First-principles data

Compound	Space group	System	Theory	Result
monoclinic IrCdRbBr₄Cl₂	No. 5	ε_biax = +1.2% in the (100) plane	MACE-MPA-0+D3(BJ) (machine-learned potential)	energy relative to the unstrained cell 0.444 meV/atom; mean in-plane stress, positive in tension 0.185 GPa
orthorhombic Mo₃Nb₂Ti	No. 35	ε_biax = +3.6% in the (100) plane	MACE-MPA-0 (machine-learned potential)	energy relative to the unstrained cell 45.31 meV/atom; mean in-plane stress, positive in tension 11.40 GPa
TlGaSSe	P63mc	+3.6% biaxial strain in the (0001) plane, other dimensions held	SCAN+rVV10	energy relative to the unstrained cell 21.94 meV/atom; mean in-plane stress, positive in tension 3.177 GPa
orthorhombic Ca₄SeTe₃	No. 65	-3% uniaxial deformation along [010]	r²SCAN	energy relative to the unstrained cell 8.955 meV/atom; uniaxial stress, positive in tension -3.277 GPa